{"formula": "SiCl4 adsorbed on bare amorphous HfO2", "case": "coverage 0.84 per nm², intact", "xc": "RPBE-D3//r²SCAN+rVV10", "remark": "not checked against measurements; one small patch, and a learned potential made the glass; at best metastable, as a reacted form is lower in r2SCAN+rVV10", "adsorption energy (negative if bound) [eV]": -0.96}